## Ca-substituted m-phase ZrO<sub>2</sub> (P21/c) with a Ca cation fraction of 6.25% and a compensating O-vacancy fraction of 3.12%, epitaxially strained to the (001) plane of the polar phase at -2% biaxial strain, in its own lowest-energy orientation, single Zr<sub>30</sub>Ca<sub>2</sub>O<sub>62</sub> SQS
r2SCAN+rVV10 results
remark: the monoclinic phase is strongly distorted
theoretical density: 5.747 g/cm³
effective polar phonon frequency: 351 cm-1